Calculated properties

crystal, space group, functional, remark, energy of mixing from TaNb3P4 and TaNb3N4 in the Cm structure [meV/atom]
TaNb3P2N2, Cm, MS0, doubtful: it includes the strain energy of another functional's geometry, 254.9